LiFeAl2O6 in C2/m, (010) surface, 16.8 Å film | r²SCAN (remark: not the ground state) | largest spin moment on one atom 2.561 μB
Sr2Ni3, (110) thin film, ~9 Å thick | optB88-vdW | density of states within about 0.2 eV of the Fermi level 1.014 states/eV per atom
NbSn5 in Pmma, neutral Sn vacancy (VSn) (8-fold site), calculated in a cell of 24 atoms | HSE12s | density of states within about 0.4 eV of the Fermi level 0.418 states/eV per atom
VPd14Ga in P4/mmm, neutral vanadium-on-Pd antisite (site 5 of 5), calculated in a cell of 32 atoms | r²SCAN | density of states within about 0.4 eV of the Fermi level 0.903 states/eV per atom
Ga2BP3 in P3m1, neutral B vacancy (site 2 of 2), 48-atom cell, from the pure elements | r²SCAN (remark: doubtful) | formation energy 2.1 eV
pyrochlore Sc2Si2O7 in Fd-3m | OFR2 | onset of strong absorption (10 per μm) 4.819 eV | reflectance at 589 nm 13.31 % | refractive index at 589 nm 2.148 | extinction coefficient at 589 nm 0.000 | refractive index at 193 nm 2.352 | extinction coefficient at 193 nm 0.988 [measured: Sc2Si2O7 (thortveitite, C2/m): refractive index = 1.756 (single crystal, at 589 nm, least principal value)]
HfSnO4 in Pnc2 | PBEsol | mean electron effective mass 0.42 electron masses
Ca2GaAl in Cmcm, Si at the Al position (SiAl), substituted fraction x = 1/8 | rev-vdW-DF2 (remark: doubtful: it includes the strain energy of another functional's geometry) | substitution energy 0.2 eV
(110)-oriented Ca5Mg surface in P4/mmm, 8.4 Å thick layer | HSE06 | theoretical band gap 0.0 eV
Ca3Cu2Zn2Sb4 in P-3m1, Li substituting for Zn, 1 in 6 | PBEsol | density of states within about 0.4 eV of the Fermi level 0.141 states/eV per atom
Ba2Ag3Al4Sn in P-4m2, neutral Ba vacancy (VBa), 30-site supercell, all Δμ = 0 relative to the elemental phases | HSE06 (remark: doubtful: it includes the strain energy of another functional's geometry) | formation energy 3.2 eV
Rh5Cu in C2/m | PBEsol | elastic Debye temperature 455.7 K
Sc3RuAg2 in P4/mmm | HISS | density of states within about 0.4 eV of the Fermi level 0.462 states/eV per atom
BaMg2S3 in Immm, neutral Ba vacancy (VBa), calculated in a cell of 30 atoms | r²SCAN+D3(BJ)-ATM | largest spin moment on one atom 0.201 μB
Ac2FeN3 in Immm, O at the N position (ON) (next to 2 Fe), substituted fraction x = 1/18 | PBEsol (remark: doubtful) | net spin moment of the cell 0.002 μB | largest spin moment on one atom 2.035 μB
In2Al3P5 in R3m, (11-20) surface, 6.0 Å film | optB88-vdW | electron affinity 5.0 eV
BaTiF6 in R-3m, (11-20) surface, 7.4 Å film | vdW-DF3-opt2 | ionization potential 9.4 eV
VW2GeSi5 in I4mm | PET-OMat-S (machine-learned potential) | volume 14 Å³ per atom
GeSi7C7Sn in P3m1, Ga at the Si position (GaSi) (site 4 of 7), substituted fraction x = 1/21 | r²SCAN | density of states within about 0.4 eV of the Fermi level 0.064 states/eV per atom
ZrSnSe4 in Pmn21, Nb at the Zr position (NbZr), substituted fraction x = 1/4 | HSE06+D3(BJ) | substitution energy 1.8 eV
Ga6P3As2Sb in Cm, S at the As position (SAs) (site 2 of 2), substituted fraction x = 1/6 | PBEsol (remark: doubtful) | substitution energy -0.1 eV
(001)-oriented Au3In surface in Pmmn, 5.1 Å thick layer | PBEsol | work function 4.8 eV
SrY2Ag2Al7 in R-3m, Ga substituting for Al (7-fold site), 1 in 28 | HSE06 | density of states within about 0.4 eV of the Fermi level 0.320 states/eV per atom
(10-10)-oriented YTaN2 surface in R-3m, 4.6 Å thick layer | BLYP | density of states within about 0.2 eV of the Fermi level 0.326 states/eV per atom
Ga6Al2P7Sb in P1, Mg at the Al position (MgAl) (next to 2 P and 2 Sb), substituted fraction x = 1/4 | r²SCAN | lattice constant a 3.865 Å | lattice constant b 8.832 Å | lattice constant c 10.45 Å | mean distance from the doped site to its 4 nearest neighbours 2.588 Å | change in volume per atom 0.418 %
Ti2PBi in P63/mmc | PBEsol | density of states within about 0.2 eV of the Fermi level 0.437 states/eV per atom | shear modulus (Hill average) 64.95 GPa | Young's modulus (Hill average) 163.8 GPa | elastic constant C11 175.3 GPa | elastic constant C12 79.39 GPa | elastic constant C13 85.57 GPa
Sc4C2SbP in P-6m2, Bi at the Sb position (BiSb), substituted fraction x = 1/4 | r²SCAN | substitution energy 0.3 eV
wolframite-type MgWO4 in P2/c, Ir substituting for W, 1 in 8 | r²SCAN+D3(BJ)-ATM (remark: doubtful: it includes the strain energy of another functional's geometry) | substitution energy 7.4 eV
Y2ScRh3 in P4/mmm | PET-MAD-S 1.6 (machine-learned potential) (remark: without LO-TO splitting) | highest zone-center phonon frequency 254 cm⁻¹
(100)-oriented Ag3Cu surface in P4/nmm, 4.3 Å thick layer | MACE-MPA-0 (machine-learned potential) | surface energy 1.0 J/m²
Mg4RuRhIrAu in P2/m | PBEsol | density of states within about 0.4 eV of the Fermi level 0.764 states/eV per atom | energy of mixing from Mg4Rh2IrAu and Mg4Ru2IrAu in the R-3m structure 2.604 meV/atom
Fe5Al3 in Cmmm | HISS | theoretical band gap 0.0 eV